- cubic Lu<sub>4</sub>Se<sub>3</sub>S (Pm-3m): DFT-LDA (remark: doubtful: it includes the strain energy of another functional's geometry) ΔH<sub>mix</sub> relative to LuS (Fm-3m) and LuSe (Fm-3m) 21.01 meV/atom
- cubic Lu<sub>4</sub>SeS<sub>3</sub> (Pm-3m): DFT-LDA (remark: doubtful: it includes the strain energy of another functional's geometry) ΔH<sub>mix</sub> relative to LuS (Fm-3m) and LuSe (Fm-3m) 22.96 meV/atom